Calculated properties

Compound & Space group & System & Functional & H vacancy migration barrier from a machine-learned potential [eV] & MLIP migration energy for three-dimensional vacancy-mediated H diffusion [eV] \\
\hline
tetragonal Rb$_{2}$CaH$_{4}$ & I4/mmm & ion: H, by: vacancy & the learned potential PET-MAD (on structures that it relaxed and DFT didn't) & 0.44 & 0.85 \\
tetragonal RbBaH$_{3}$ & P4/nmm & ion: H, by: vacancy & the learned potential PET-MAD (on structures that it relaxed and DFT didn't) & 0.39 & 0.98 \\